With r²SCAN+rVV10, we obtain for γ-In2S3 (space group P-3m1) a total magnetic moment per atom of 0.0 Bohr magnetons per atom.
With r²SCAN+rVV10, we obtain for Cs3Te2S (space group P-62m, hexagonal) a total magnetic moment per atom of 0.0 Bohr magnetons per atom.
With DFT (r2SCAN), we obtain for ZrMnPt6 (space group Fm-3m) a total magnetic moment per atom of 0.0 Bohr magnetons per atom.
With DFT (r2SCAN), we obtain for kesterite-type SnCdCu2S4 a total magnetic moment per atom of 0.0 Bohr magnetons per atom.
With r²SCAN+rVV10, we obtain for anti-Ruddlesden–Popper Ba4As2O a total magnetic moment per atom of 0.0 Bohr magnetons per atom.
With hybrid DFT (HSE06), we obtain for Cs3TaO8 (space group I-42m, tetragonal) a total magnetic moment per atom of 0.0 Bohr magnetons per atom.
Calculations on YLa4Te7 (space group C2/m, monoclinic) with r²SCAN+rVV10 yield a total magnetic moment per atom of 0.0 Bohr magnetons per atom.
With DFT (r2SCAN), we obtain for InPd6Ta (space group P4/mmm, tetragonal) a total magnetic moment per atom of 0.0 Bohr magnetons per atom.
With DFT (r2SCAN), we obtain for SnMo3Nb3Si (space group R3, rhombohedral) a total magnetic moment per atom of 0.0 Bohr magnetons per atom.
Calculations on BeAg2SiS4 (space group I-4, tetragonal) with r²SCAN+rVV10 yield a total magnetic moment per atom of 0.0 Bohr magnetons per atom.
Calculations on MnNi7 (space group P4/mmm) with DFT (r2SCAN) yield a total magnetic moment per atom of 1.1 Bohr magnetons per atom.
With r²SCANh, we obtain for Be15GeSi16As32 (space group I-4) a total magnetic moment per atom of 0.0 Bohr magnetons per atom.
With DFT (r2SCAN), we obtain for Ir2CuO6 (space group P321, trigonal) a total magnetic moment per atom of 0.3 Bohr magnetons per atom.
Calculations on Ni5AsSe2 (space group I4/mmm) with r²SCAN+rVV10 (remark: the magnetic order is undecided) yield a total magnetic moment per atom of 0.1 Bohr magnetons per atom.
Calculations on Ca2K2Si2O7 (space group P-31m, trigonal) with r²SCAN+rVV10 yield a total magnetic moment per atom of 0.0 Bohr magnetons per atom.
With r²SCAN+rVV10, we obtain for Cd2Sn2Sb3As (space group C2) a total magnetic moment per atom of 0.0 Bohr magnetons per atom.
Calculations on Al2InSb3 (space group Cc, monoclinic) with r²SCAN+rVV10 yield a total magnetic moment per atom of 0.0 Bohr magnetons per atom.
With DFT (r2SCAN), we obtain for Ti16CaC8As7 (space group P-6m2, hexagonal) a total magnetic moment per atom of 0.0 Bohr magnetons per atom.
With DFT (r2SCAN), we obtain for Al4FeLa (space group Pmma, orthorhombic) a total magnetic moment per atom of 0.0 Bohr magnetons per atom.
With DFT (r2SCAN), we obtain for Y15Ge16VO56 (space group Cm) (remark: the magnetic order is undecided) a total magnetic moment per atom of 0.0 Bohr magnetons per atom.
With DFT (r2SCAN), we obtain for Ti2HfMg2N5 (space group Immm, orthorhombic) a total magnetic moment per atom of 0.0 Bohr magnetons per atom.
With r²SCAN+U, we obtain for Mn2Li6O7 (space group P-1, triclinic) a total magnetic moment per atom of 0.0 Bohr magnetons per atom.
Calculations on Cu8HfMg3H (space group Cm, monoclinic) with DFT (r2SCAN) yield a total magnetic moment per atom of 0.0 Bohr magnetons per atom.
With DFT (r2SCAN), we obtain for RuNi5Sc6 (space group Cmmm, orthorhombic) a total magnetic moment per atom of 0.0 Bohr magnetons per atom.
With DFT (r2SCAN), we obtain for In2ZnGeN4 (space group Pc, monoclinic) a total magnetic moment per atom of 0.0 Bohr magnetons per atom.
Calculations on Bi2PdSr (space group Immm, orthorhombic) with r²SCAN+rVV10 yield a total magnetic moment per atom of 0.0 Bohr magnetons per atom.
Calculations on PdNa2F5 (space group C2/c, monoclinic) with r²SCAN+rVV10 yield a total magnetic moment per atom of 0.0 Bohr magnetons per atom.
Calculations on orthorhombic TiGd2O5 with r²SCAN+rVV10 (remark: the magnetic order is undecided) yield a total magnetic moment per atom of 0.0 Bohr magnetons per atom.
Calculations on InNi6Te2 (space group I4mm, tetragonal) with r²SCAN+rVV10 (remark: the magnetic order is undecided) yield a total magnetic moment per atom of 0.0 Bohr magnetons per atom.
Calculations on Hf2Zr2Co2In5 (space group Pbam) with DFT (r2SCAN) yield a total magnetic moment per atom of 0.0 Bohr magnetons per atom.
With r²SCAN+U, we obtain for Cu2CoO3 (space group Pmmn) a total magnetic moment per atom of 0.0 Bohr magnetons per atom.
With r²SCAN0, we obtain for Sn8Ge7MoF48 (space group Fmmm, orthorhombic) (remark: the magnetic order is undecided) a total magnetic moment per atom of 0.0 Bohr magnetons per atom.